First-principles data

Crystal, Symmetry, Case, Functional, Remark, Result
Cu₂HgPbSe₂Te₂, Fmm2, -, DFT (PBEsol), -, density of states within about 0.2 eV of the Fermi level 0.325 states/eV per atom; shear modulus (Hill average) 15.67 GPa; Young's modulus (Hill average) 42.80 GPa; Poisson's ratio (Hill average) 0.366; longitudinal speed of sound in a polycrystal 3.220 km/s; transverse speed of sound in a polycrystal 1.481 km/s
Rh-Ag-Li compound Rh₄AgLi, Pmmm, applied [010]–[001] shear of +1.2%, DFT (PBEsol), without LO-TO splitting, highest zone-center phonon 529 cm⁻¹
palladium platinum hydride PdPtH₆, R3̄, -, hybrid DFT (HSE06), -, lowest optical phonon at the zone centre (negative if imaginary) 148.7 cm⁻¹
hafnium niobium carbide Hf₂NbC₃, P3̄m1, -, DFT (PBEsol), -, elastic constant C33 516.8 GPa; elastic constant C44 222.7 GPa; Poisson's ratio (Hill average) 0.199; longitudinal speed of sound in a polycrystal 6.923 km/s; transverse speed of sound in a polycrystal 4.242 km/s; elastic Debye temperature 612.8 K